Crystal & Functional & Effective mass of electrons [m0] \\
\hline
normal spinel SnMg$_{2}$O$_{4}$ & mTASK & 0.36 \\